| Crystal | Space group | Method | 4d-projected electron count per Pd site in the occupied bands | Centroid of the occupied Pd 4d PDOS (EF = 0) [eV] | 5d-projected electron count per Pt site in the occupied bands | Centroid of the occupied Pt 5d PDOS (EF = 0) [eV] | 5s-projected electron count per Sn site in the occupied bands | Centroid of the occupied Sn 5s PDOS (EF = 0) [eV] |
|---|---|---|---|---|---|---|---|---|
| Pd1 Pt6 Sn1 | P4/mmm | r2SCAN | 9.2 | -2.67 | 9.0 | -3.31 | 1.3 | -8.90 |